Simulation summary

Task: estimate the r2SCAN+rVV10 result for YTe2S (Cmcm).
Answer: D_calc 5.84 g/cm3, energy above the lowest-energy combination of other phases 85 meV/atom, cohesive energy Ec 4.39 eV/atom and density of states at the Fermi energy 0.15 per eV per atom

Q: What does DFT (r2SCAN) give for RhNi2Mn3 (P-3m1)?
A: The formation energy from the elements is -0.36 eV/atom.

Q: What does DFT (r2SCAN) give for ZnCdO2 (P-4m2) (temperature: 300)?
A: The c-axis lattice thermal conductivity at 300 K from the Boltzmann transport equation with r2SCAN is 11.67 W/(m K) and the increase in κL from natural abundance to isotopically pure at 300 K in r2SCAN is 5.6 %.

Task: estimate the derived from AMSET without the carriers' screening of phonons (r2SCAN's bands fitted to HSE06's, with spin-orbit coupling), and from the phonons' Boltzmann equation (r2SCAN+rVV10) result for Sn2LaPbKTe5 (R3m) (temperature: 300).
Answer: maximum n-type thermoelectric figure of merit at 600 K (κL scaled from 300 K) 0.49

Task: estimate the r2SCANh result for 3C-gallium(III) phosphide.
Answer: calculated band gap 2.32 eV
In experiments on GaP (F-43m), the band gap is 2.25 eV (zincblende, 300 K).

Task: estimate the DFT (r2SCAN) result for Al20Si4P15 (I-4m2).
Answer: magnetic moment per atom 0.00 Bohr magnetons per atom

Task: estimate the DFT (r2SCAN) result for ErNi6Si4 (P-6m2).
Answer: mean atomic volume 12.3 A^3/atom

Q: What does DFT (PBEsol) give for Hf3NH2 (R-3m)?
A: The magnetic moment per atom is 0.00 Bohr magnetons per atom.

Task: estimate the DFT (r2SCAN) result for the (112) surface of CaCd3Ti2Sn2O12 (P1).
Answer: surface energy per unit area 1.24 J/m2

Q: What does r2SCAN+rVV10 give for Pr3CaTe4 (Pm-3m)?
A: The bulk modulus K is 58 GPa.

Task: estimate the hybrid DFT (HSE06) result for GaIn3O6 (Ia-3).
Answer: calculated band gap 2.79 eV

Task: estimate the DFT (r2SCAN) result for K2MgGeO4 (Pca21).
Answer: D_calc 3.23 g/cm3, energy above the lowest-energy combination of other phases -12 meV/atom and cohesive energy Ec 4.54 eV/atom